Calculations on a tetragonal RuRhNi$_2$(100) slab (I$\bar{4}$m2) (3.6 Å film) with DFT (PBEsol) yield a N(E) within ~0.2 eV of E$_F$ of 1.861 states/eV per atom.

With HISS, we obtain for the (100) surface of RuPtNi2 (I-4m2) (5.4 Å film) a N(E) within ~0.2 eV of E$_F$ of 0.658 states/eV per atom.

Calculations on monoclinic IrPtGe$_2$ (P2$_1$/m) with BEEF-vdW yield a N(E) within ~0.2 eV of E$_F$ of 0.167 states/eV per atom.

With DFT (r2SCAN), we obtain for orthorhombic Mg$_2$Ir$_2$Al (Immm) a N(E) within ~0.2 eV of E$_F$ of 0.375 states/eV per atom.

With DFT (PBEsol), we obtain for an orthorhombic Pd$_3$In(100) slab (Pmmn) (6.9 Å film) a N(E) within ~0.2 eV of E$_F$ of 0.488 states/eV per atom.

Calculations on a monoclinic La$_3$NTeSe(110) slab (P2$_1$/m) (7.6 Å film) with DFT (LDA) yield a N(E) within ~0.2 eV of E$_F$ of 0.505 states/eV per atom.

Calculations on a rhombohedral AuCu$_5$Sn$_6$(11$\bar{2}$0) slab (R$\bar{3}$) (3.6 Å film) with r²SCAN+D3(BJ)-ATM+SOC yield a N(E) within ~0.2 eV of E$_F$ of 0.549 states/eV per atom.

With r²SCAN+rVV10, we obtain for the (100) surface of CaPtGe (Imm2) (8.6 Å film) a N(E) within ~0.2 eV of E$_F$ of 0.398 states/eV per atom.

Calculations on a tetragonal In$_4$SbTe$_3$(100) slab (I4/mmm) (12.3 Å film) with r²SCAN+SOC yield a N(E) within ~0.2 eV of E$_F$ of 0.342 states/eV per atom.

With DFT (r2SCAN), we obtain for BaSrMgPd (R3m) a N(E) within ~0.2 eV of E$_F$ of 0.680 states/eV per atom.

Calculations on a cubic TiPdZn$_2$(110) slab (F$\bar{4}$3m) (6.5 Å film) with optB88-vdW yield a N(E) within ~0.2 eV of E$_F$ of 0.933 states/eV per atom.

Calculations on an orthorhombic Mg$_5$In(100) slab (Amm2) (6.5 Å film) with TM yield a N(E) within ~0.2 eV of E$_F$ of 0.554 states/eV per atom.

With DFT (r2SCAN), we obtain for a tetragonal VCo$_4$Al$_5$(101) slab (P4/mmm) (5.5 Å film) a N(E) within ~0.2 eV of E$_F$ of 0.396 states/eV per atom, a spin polarization near the Fermi level of 4.80 % and a largest atomic spin magnetic moment of 1.785 Bohr magnetons.

With DFT (r2SCAN), we obtain for a trigonal TiNi$_2$Si$_6$(10$\bar{1}$0) slab (P$\bar{3}$m1) (6.4 Å film) a N(E) within ~0.2 eV of E$_F$ of 0.514 states/eV per atom.

Calculations on a tetragonal BaSrBiF$_2$(100) slab (I4mm) (6.2 Å film) with hybrid DFT (HSE06) (remark: doubtful) yield a N(E) within ~0.2 eV of E$_F$ of 0.187 states/eV per atom.

Calculations on an orthorhombic TaVSi(001) slab (Pnma) (3.9 Å film) with hybrid DFT (HSE06) yield a N(E) within ~0.2 eV of E$_F$ of 0.392 states/eV per atom.

Calculations on the (001) surface of Hf2TiC2 (C2/m) (17.6 Å film) with DFT (PBEsol) yield a N(E) within ~0.2 eV of E$_F$ of 0.459 states/eV per atom.

With DFT (r2SCAN), we obtain for the (100) surface of Ag2Cu (P4/nmm) (9.9 Å film) a N(E) within ~0.2 eV of E$_F$ of 0.288 states/eV per atom.

Calculations on a sheet of trigonal ZrCl (P$\bar{3}$m1) (2 layers) with DFT (LDA) yield a N(E) within ~0.2 eV of E$_F$ of 0.563 states/eV per atom.

Calculations on monoclinic TaPt$_3$Ni (C2/c) with DFT (PBEsol) yield a N(E) within ~0.2 eV of E$_F$ of 0.882 states/eV per atom.

Calculations on a trigonal CoCu$_2$Al$_3$(11$\bar{2}$0) slab (P3m1) (4.1 Å film) with hybrid DFT (HSE06) yield a N(E) within ~0.2 eV of E$_F$ of 0.288 states/eV per atom, a spin polarization near the Fermi level of -6.00 % and a largest atomic spin magnetic moment of 1.821 Bohr magnetons.

With r²SCAN+D3(BJ)-ATM+SOC, we obtain for an orthorhombic Y$_2$IrSi(010) slab (Amm2) (8.3 Å film) a N(E) within ~0.2 eV of E$_F$ of 0.726 states/eV per atom.

Calculations on a sheet of Hf2VS4Se2 (C2/m) (1 layer) with r²SCAN+D3(BJ) yield a N(E) within ~0.2 eV of E$_F$ of 0.186 states/eV per atom, a spin polarization near the Fermi level of 83.61 % and a largest atomic spin magnetic moment of 1.156 Bohr magnetons.

Calculations on a tetragonal ZrTaC$_2$(100) slab (P4/nmm) (8.0 Å film) with MS1 yield a N(E) within ~0.2 eV of E$_F$ of 0.295 states/eV per atom.

With DFT (r2SCAN), we obtain for a tetragonal Ba$_2$Rh(110) slab (P4$_2$/mnm) (10.1 Å film) a N(E) within ~0.2 eV of E$_F$ of 1.034 states/eV per atom.

Calculations on rhombohedral AuCrTe$_2$ (R$\bar{3}$m) with r²SCAN+rVV10 yield a N(E) within ~0.2 eV of E$_F$ of 0.096 states/eV per atom, a spin polarization near the Fermi level of 85.21 % and a largest atomic spin magnetic moment of 3.250 Bohr magnetons.

With DFT (r2SCAN), we obtain for a tetragonal Ca$_2$Mg$_3$La(101) slab (P4/mmm) (11.1 Å film) a N(E) within ~0.2 eV of E$_F$ of 1.024 states/eV per atom.

With hybrid DFT (HSE06), we obtain for the (010) surface of Ti3C2N (Immm) (6.4 Å film) a N(E) within ~0.2 eV of E$_F$ of 0.207 states/eV per atom.

With hybrid DFT (HSE06), we obtain for a tetragonal CaCoSi(100) slab (P4/nmm) (9.7 Å film) a N(E) within ~0.2 eV of E$_F$ of 0.533 states/eV per atom.

With HSE12s, we obtain for the (100) surface of SrIrCoB2 (I-4m2) (5.6 Å film) a N(E) within ~0.2 eV of E$_F$ of 0.356 states/eV per atom.

With DFT (PBEsol), we obtain for the (100) surface of ZrAl2Si (I4/mmm) (7.7 Å film) a N(E) within ~0.2 eV of E$_F$ of 0.467 states/eV per atom.

With HISS, we obtain for a (101) film of Ag$_2$In (about 8 Å thick ({610} on the underlying cubic axes), with Bi for the outermost In) a N(E) within ~0.2 eV of E$_F$ of 0.300 states/eV per atom.